Simulation summary

CuO (space group P42/mmc), -4.5% biaxial strain in the (001) plane; optB86b-vdW; density of states within about 0.2 eV of the Fermi level 0.595 states/eV per atom; mean Fermi velocity 2.775 10⁵ m/s
hexagonal Pb4InAl3Na8 (space group P-6m2); PET-MAD-S 1.6 (machine-learned potential); lowest optical phonon at the zone centre (negative if imaginary) -43.29 cm⁻¹
InAl2As2Sb (space group Cm); DFT-PBE; density 4.439 g/cm³; mean distance to the nearest neighbour 2.545 Å; lattice constant a 14.09 Å; lattice constant b 4.271 Å; lattice constant c 6.044 Å; β of the conventional cell 115.1 °
CuCd5O6 (space group P31m); DFT-PBEsol; magnetic moment 0.1 μB per atom
GeSb2Se2Te2, sheet, -0.75% uniaxial strain along a shortest lattice vector; rVV10 (remark: without LO-TO splitting); highest zone-center phonon 187 cm⁻¹
monoclinic SnGeSiO6 (space group P2); DFT (r2SCAN); formation energy -2.0 eV per atom
trigonal Al2GaN3 (space group P-3m1), +1.2% equibiaxial strain in (0001); SevenNet-l3i5 (machine-learned potential); volume 9 Å³ per atom
Pt3ZnO6 (space group Cmmm), +0.5% uniaxial strain along [100]; PET-OMat-S (machine-learned potential); energy relative to the unstrained cell 0.234 meV/atom; uniaxial stress, positive in tension 1.239 GPa
In3Ga2AlAs6 (space group P3m1); DFT-PBEsol; lowest optical phonon at the zone centre (negative if imaginary) 29.34 cm⁻¹
monoclinic ZnMnS2 (space group Cm), +2% equibiaxial strain in (010); DFT (r2SCAN); magnetic moment 0.0 μB per atom
trigonal Al2NP (space group P3m1), -2% equibiaxial strain in (0001); PET-MAD-S 1.6 (machine-learned potential) (remark: without LO-TO splitting); highest zone-center phonon 672 cm⁻¹
TaVMoO8 (space group Cm), -3% biaxial strain in the (100) plane; PET-OMat-S (machine-learned potential); energy relative to the unstrained cell 18.86 meV/atom; mean in-plane stress, positive in tension -7.787 GPa
RuIrPtNi (space group Pmmm); vdW-DF-cx; volume 13 Å³ per atom
hexagonal Ir6NbGe6 (space group P6/mmm); MACE-MPA-0 (machine-learned potential); lowest optical phonon at the zone centre (negative if imaginary) -92.83 cm⁻¹
rutile (TiO2), -2% equibiaxial strain in (001); DFT-PBE; theoretical band gap 1.9 eV; vs expt.: unstrained TiO2 (rutile, P42/mnm): band gap 3.0 eV (bulk)
tetragonal HfFe2BaO6 (space group P4/mmm); SevenNet-l3i5 (machine-learned potential); volume 12 Å³ per atom
trigonal GeSn5 (space group P3m1), under uniaxial strain of -1.5% in the [0001] direction; GFN1-xTB (tight binding); volume 32 Å³ per atom
InGaS2 (space group P-6m2), +1.5% biaxial strain in the (0001) plane; r2SCAN+rVV10; lowest optical phonon at the zone centre (negative if imaginary) 23.63 cm⁻¹
Au5Ag (space group P2/m), +2.4% biaxial strain in the (001) plane; DFT-PBE; longest distance from Ag to its first shell of neighbours 3.030 Å; strain normal to the (001) plane -2.864 %
orthorhombic Ti7HfSi8 (space group Fmmm), +2% equibiaxial strain in (100); DFT (r2SCAN); longest distance from Ti to its first shell of neighbours 2.947 Å; strain normal to the (100) plane -1.860 %
GaInSe2, two-dimensional crystal, both in-plane lattice constants changed by +2.4%; HSE06@PBE (remark: doubtful); ionization energy 6.3 eV
ferroselite (FeSe2), under uniaxial strain of +1.2% in the [010] direction; DFT-PBE (remark: doubtful); energy relative to the unstrained cell 1.966 meV/atom; uniaxial stress, positive in tension 3.110 GPa
monoclinic Co3Ir3MoTi (space group Pm); DFT (r2SCAN) (remark: doubtful: it includes the strain energy of another functional's geometry); formation energy -0.3 eV per atom
hexagonal Sn4Ag2Fe6Gd (space group P6/mmm); PBE+U; lattice constant a 5.282 Å; lattice constant c 9.230 Å